Simulation summary

crystal, symmetry, case, functional, remark, result
Sb₄Te₃, "R3̄m, rhombohedral", "Y dopant on a Sb site (Y(Sb)) (6-fold site), 1/16 substitution", r2SCAN, -, theoretical gap between filled and empty levels 0.058 eV
V2P, Pnma, "Nb substituting for V (13-fold site), 12.5% Nb", PBEsol, -, density of states within about 0.4 eV of the Fermi level 0.787 states/eV per atom
Mg₃WN₄, "Pmn2₁, orthorhombic", -, DD-r²SCANH, -, theoretical widest gap near the Fermi level 5.696 eV; theoretical gap between filled and empty levels 5.696 eV
InGa₆AlSb₈, "P1, triclinic", "neutral Ga vacancy (V(Ga)) (site 5 of 6), 32-site supercell, all Δμ = 0 relative to the elemental phases", MACE-MPA-0 (machine-learned potential), -, formation energy 1.46 eV
C₁₄N₂H₆SeS, "P1, triclinic", -, rVV10, -, highest zone-centre vibration of the computed cell 3130 cm⁻¹; energy of mixing from C7NH3S and C7NH3Se in the P1 structure 0.385 meV/atom
MnSnSe₄, "C2/m, monoclinic", "isolated sheet, 1-layer-thick film", HSE06, doubtful: it includes the strain energy of another functional's geometry, formation energy -0.42 eV per atom
BaIrAs2, Cmcm, "(001) surface, 6.8 Å film", HSE06, -, theoretical band gap 0.00 eV
Rb₂CdSnTe₄, "I4̄2m, tetragonal", -, PBEsol, -, elastic constant C13 8.28 GPa; elastic constant C33 44.51 GPa; elastic constant C44 7.55 GPa; Poisson's ratio (Hill average) 0.270; longitudinal speed of sound in a polycrystal 2.375 km/s; transverse speed of sound in a polycrystal 1.333 km/s
AuTlSb, "Pna2₁, orthorhombic", -, r2SCAN, -, lattice constant a 6.654 Å; lattice constant b 14.63 Å; lattice constant c 6.610 Å
Hf2GaAl3, R-3m, "Mn substituting for Hf, 1 in 8", LDA, doubtful: it includes the strain energy of another functional's geometry, substitution energy 2.36 eV
Cs₃ClBr₂, "P3̄m1, trigonal", "neutral Cs vacancy (V(Cs)) (next to 3 Br and 3 Cl), 24-site supercell, all Δμ = 0 relative to the elemental phases", r2SCAN, -, formation energy 5.45 eV
CsAuTeSe₂(001) surface, "C2/c, monoclinic", 7.3 Å thin film, PBEsol, -, ionization energy 4.65 eV
Pt₅PdZn₄, "P4/mmm, tetragonal", -, BEEF-vdW, doubtful: it includes the strain energy of another functional's geometry, formation energy -0.43 eV per atom
Zr₇In, "Fm3̄m, cubic", "neutral In vacancy (V(In)), 32 atoms per supercell", r2SCAN, -, mean outward shift of the defect site's first shell of neighbours 0.035 Å; largest shift of a host atom 0.035 Å
Mg4Au2In, R-3m, -, r2SCAN, -, density of states within about 0.4 eV of the Fermi level 0.311 states/eV per atom
Mg₂Pd₃Sn, "C2/m, monoclinic", -, PET-OMAD-S (machine-learned potential), -, volume 16.1 Å³ per atom